Calculated properties

Calculations on rhombohedral Li₄BaAs₂ [R3̄m] with SevenNet-l3i5 (machine-learned potential) yield a bulk modulus B0 of 27 GPa.
With r2SCAN, we obtain for orthorhombic TaV₅CrGa [Pmm2] a speed of sound (shear waves, polycrystal) of 3.032 km/s and a θD^el of 422.3 K.
With PBEsol, we obtain for the neutral barium vacancy (V_Ba) (site 1 of 2) in hexagonal Ba₃As₂P [P6̄2m] (36-atom cell, chemical potentials of the pure elements) a formation enthalpy of 3.84 eV.
With HSE06, we obtain for the (0001) surface plane of D019 La₃Al (film thickness 5.4 Å) a work function Φ of 3.10 eV.
Calculations on the (112̄0) surface plane of hexagonal CaLaPd₄Ga₂ [P6̄m2] (film thickness 10.9 Å) with HSE06 (remark: doubtful) yield an electronic density of states near the Fermi level (within about 0.2 eV) of 0.456 states/eV per atom.
Calculations on the (0 0 1) surface plane of monoclinic ScSe₂ [C2/m] (film thickness 5.2 Å) with HSE06 yield an ionization potential (IP) of 5.88 eV.
With r2SCAN+D3(BJ), we obtain for triclinic zinc metatitanate (ZnTiO₃) [P1̄] a ΔHf of -2.52 eV per atom. In experiments on ZnTiO3 (R-3), the formation enthalpy is -309.1 kcal/mol (298 K).
With r2SCAN, we obtain for the neutral copper vacancy (V_Cu) in tetragonal Pd₃AgCu₂ [P4/mmm] (supercell size: 24 atoms) a mean radial displacement of the defect's first coordination shell (positive outward) of -0.070 angstrom and a maximum host-atom displacement of 0.080 angstrom.